Calculated properties

a free-standing (111) film of 5 cation layers cut from non-polar orthorhombic (Pbcn) Hf0.5Zr0.5O2, indexed on a 4.9 × 5.7 × 5.2 Å cell, Hf and Zr in alternate planes, with 2 × (O replaced by 2 F) on each face per 48 Å² cell by one-shot HSE06 on r2SCAN+rVV10 orbitals and geometries (remark: not checked against measurements; the k-mesh can miss a band edge) => IE (higher-E_vac face) 9.78 eV, IP (surface with the lower vacuum level) 9.71 eV, electron affinity of the surface with the higher vacuum level 3.50 eV, EA (lower-vacuum-level face) 3.43 eV, calculated band-gap energy (counting any surface states) 6.28 eV